Calculated properties

Formula  Space group  System  Method  Remark  net magnetization [μ_B/atom]  lab value
monoclinic RuTaO4  P2/c  -  r²SCAN  -  0.17  -
trigonal VMo2TaSe8  P3m1  +1.5% uniaxial strain along [11-20]  HSE06  -  0.13  -
Ba2LaRuO6  R-3  -  MGGAC  -  0.30  -
NpNi2Ge2  P4/mmm  +0.5% uniaxial strain along [001]  PBEsol+SOC  -  0.00  -
Rh2Co3  Fmmm  at 10 GPa  WC  -  1.20  -
Fe3Ge  Pm-3m  +2% uniaxial strain along [001], other dimensions held  LDA  -  1.45  unstrained Fe3Ge (cubic, Pm-3m): saturation moment per atom = 1.65 μB
cubic MnCo2Pb  Fm-3m  -1.5% uniaxial strain along [001]  MS-B86bl  -  1.33  -
Pd3Co4Ni  Pm  -  SOGGA  -  1.09  -
MnCu4Hg5  P4/mmm  -2.4% biaxial strain in the (001) plane  r2SCAN+SOC  -  0.41  -
triclinic C14H8Fe2N6O4S4  P-1  at 2 GPa  rVV10  -  0.05  -
tetragonal Fe4Ga  I4/m  -  PBEsol  -  1.74  -
hexagonal GdAgGe  P63/mmc  on the lattice of GdCuGe  PBEsol  -  2.35  -
tetragonal NbCo4Ti5  P4/mmm  -  PBEsol  doubtful  0.06  -
tetragonal Ta2Ag9Ni  I4/mmm  I4/mmm order with 67% unlike pairs  r2SCAN+rVV10  -  0.22  -
tetragonal PbCrS2  P4/nmm  -  LDA  -  0.80  -
tetragonal MnCo4Ga3  P4/mmm  -  SOGGA11  doubtful  0.58  -